With hybrid DFT (HSE06), we obtain for Al$_4$Pt in R$\bar{3}$m a D(E) averaged from about 0.2 eV below to about 0.2 eV above E$_F$ of 0.296 states/eV per atom. With DFT (r2SCAN), we obtain for TiIn3 in I4/mmm a density ρ of 7.752 g/cm³, a nearest-neighbor distance averaged over all atoms of 2.960 Å, a cell parameter a of 4.187 Å, a lattice constant c of 9.589 Å and an avg. NN distance at the In site (12 neighbors) of 3.109 Å. Calculations on AlLi$_2$H$_5$ in P4/mmm with SevenNet-0 (machine-learned potential) (remark: without LO-TO splitting) yield a highest phonon wavenumber at q = 0 (without LO–TO splitting) of 1837 cm-1. Calculations on Sr2Au in I4/mcm with DFT (LDA) (remark: doubtful: it includes the strain energy of another functional's geometry) yield an E$_{form}$ of -0.52 eV atom⁻¹. With SevenNet-l3i5 (machine-learned potential), we obtain for B3 AlP (-2.4% biaxial strain in the (111) plane) a strain energy of 14.22 meV atom⁻¹ and an average in-plane normal stress (+ tensile, − compressive) of -4.700 GPa. With PET-OMat-S (machine-learned potential), we obtain for TaTiSi$_4$ in F222 an E$_{form}$ of -0.52 eV atom⁻¹. Calculations on CrB-type YSi in Cmcm (-1.6% uniaxial strain along [100]) with OFR2 yield a D(E) averaged from about 0.2 eV below to about 0.2 eV above E$_F$ of 0.524 states/eV per atom, an average Fermi velocity of 4.385 10⁵ m/s, a strain energy of 2.768 meV atom⁻¹ and a uniaxial stress (tension positive) of -2.358 GPa. Calculations on Cs$_2$O in Fm$\bar{3}$m with PBE0-1/3 yield a calculated bandgap of 4.13 eV. When Cs2O (R-3m) is measured, the band gap is 2.0 eV (n-type). Calculations on LaAuAs in P3m1 with DFT (r2SCAN) yield an ab-plane ρ × λ of 22.54 10⁻¹⁶ Ω m² and a c-axis resistivity scaling figure of merit (ρ$_{0λ}$) of 16.85 10⁻¹⁶ Ω m². Calculations on CuCd$_5$ in P4/mmm with hybrid DFT (HSE06) (remark: doubtful: it relaxed to a cell whose proportions differ from the given one's by over 8%) yield a calculated bandgap of 0.00 eV. With MGGAC, we obtain for AgZn2AlSe4 in I-42m a directional harmonic mean hole mass ⟨1/m$_h$*⟩⁻¹ of 0.611 m_e. Calculations on CuCaC$_2$ in Amm2 with DFT-PBEsol yield an average volume per atom of 12.7 Å³ per atom. With Stillinger-Weber (force field), we obtain for Zn$_3$TeS$_2$ in I2$_1$2$_1$2$_1$ (+2% biaxial strain in the (001) plane) an average volume per atom of 21.7 Å³ per atom. With r2SCAN+SOC, we obtain for Ir$_6$ZrHf$_2$Sc$_3$ in C2/m a D(E) averaged from about 0.4 eV below to about 0.4 eV above E$_F$ of 0.497 states/eV per atom. Calculations on Ag$_3$Cs$_3$P$_2$ in R$\bar{3}$m with DFT (LDA) (remark: doubtful) yield an electron band mass of 0.45 m_e. Calculations on PbSiO$_3$ in Pm$\bar{3}$m with optPBE-vdW yield an E$_{form}$ of -1.95 eV atom⁻¹. As measured, PbSiO3 (phase not stated) has a formation enthalpy of -1150.5 kJ/mol, or -2.3848 eV/atom (298 K). With MACE-MPA-0 (machine-learned potential), we obtain for FeMnB$_2$ in Amm2 an E$_{form}$ of -0.48 eV atom⁻¹. Calculations on AlInSTe in Pm (-1% biaxial strain in the (001) plane) with WC yield a calculated minimum direct band gap of 1.323 eV. Calculations on Co$_3$Ti in R$\bar{3}$m with optB88-vdW yield a D(E) averaged from about 0.4 eV below to about 0.4 eV above E$_F$ of 1.299 states/eV per atom, a spin polarisation of the electronic states near the Fermi level of -44.59 % and a highest spin magnetic moment among all atomic sites of 0.977 μ_B. Calculations on SrScAu2Ga2 in P-3m1 with HISS (remark: without LO-TO splitting) yield a highest phonon wavenumber at q = 0 (without LO–TO splitting) of 231 cm-1. Calculations on TiWSi$_3$C$_5$ in P3m1 with SevenNet-l3i5 (machine-learned potential) yield a lowest Γ-point phonon frequency excluding acoustic modes (imaginary reported as negative) of 55.44 cm-1. Calculations on CrB-type YGe with DFT (r2SCAN) yield a D(E) averaged from about 0.2 eV below to about 0.2 eV above E$_F$ of 0.456 states/eV per atom and an average Fermi velocity of 4.974 10⁵ m/s. Calculations on ScYC in P2/m (+2.4% uniaxial strain along [010]) with DFT-PBEsol yield an average volume per atom of 20.0 Å³ per atom. With PET-OMat-S (machine-learned potential), we obtain for NiNbGe in I4/mmm a bulk modulus of 178 GPa.